At the r2SCAN level, the (103) surface of Fe9BeAl17 (I4mm) shows a surface energy per unit area of 1.7 J/m2. At the r2SCAN level, CuSiP2 (I-42d) shows a volumetric mass density of 3.60 g cm⁻³, a signed distance to the hull of all other phases (positive above) of 69 meV per atom, a cohesive energy per atom of 4.01 eV per atom and a total DOS at the Fermi energy of 0.59 per eV per atom. At the r2SCAN+U level, YCuO3 (R-3c, #167) shows a volume of 11 A^3/atom. At the r2SCAN level, Nb2V5Cu3 (P-3m1, #164) shows an enthalpy of formation of 0.0 eV per atom. According to r2SCAN+U, Zn2Ti2O5 (Cm) (remark: the magnetic order is undecided) has a magnetization M of 0.0 μB per atom. According to r2SCAN+U, K4Fe3GaO8 (Cc, #9) has a G of 29 GPa and a modulus of elasticity in tension of 75 GPa. At the r2SCAN level, BaAl2O3(TeO3) (P212121, #19) shows an enthalpy of formation of -2.7 eV per atom. At the r2SCAN level, Mn5TeCl9 (P21212, #18) shows a magnetization M of 0.0 μB per atom.